DFT results

Crystal	Space group	System	Method	Remark	Formation energy from the elements [eV per atom]
AgAsSe	Pnma	-	DFT-PBEsol	-	-0.02
silver tetrafluoroaurate	Pmmm	m/n superlattice, m = 1, n = 1	PBEsol+D3	doubtful: it includes the strain energy of another functional's geometry	-0.84